r²SCAN predicts that Zr3FeCo8Al4 (No. 221) has a largest site-resolved magnetic moment of 2.88 μ_B, a μ_0M_s of 0.44 T, a magnitude of the spin polarization at the Fermi level of 100 % and an E(lowest non-FM order) − E(FM) of 10 meV per magnetic atom.